Calculated properties

crystal & symmetry & method & remark & ω_max(Γ) [cm⁻¹] \\
\hline
CsAcSe2 & P63/mmc & SevenNet-l3i5 (machine-learned potential) & without LO-TO splitting & 120 \\
tetragonal Ti2MnPt2CuSn2 & P-4m2 & MACE-MPA-0 (machine-learned potential) & without LO-TO splitting & 244 \\
Ca4ZnPb2 & R-3m & N12 & without LO-TO splitting & 182 \\
Fe4Pt4Ni & I4/mmm & SevenNet-0 (machine-learned potential) & without LO-TO splitting & 207 \\